DFT results

Formula; Space group; Method; P K-edge XLD [Mb]; E_CBM − E_peak for the first P K-edge XANES peak (BSE) [eV]
RbNa2P; Pmmn, #59; BSE on r2SCAN; 0.22; -1.2